With HSE06, we obtain for K3Mn2Br8 (R-3m) a calculated E_g of 0.00 eV.
Calculations on K3VCl7 (Cm) with HSE06 yield a calculated E_g of 2.16 eV.
With HSE06, we obtain for HoPdSb (F-43m) (remark: 4f levels left out) a calculated E_g of 0.43 eV.
With r2SCAN, we obtain for CaBi(BF4)F6 (P2_1/c) a calculated E_g of 3.64 eV.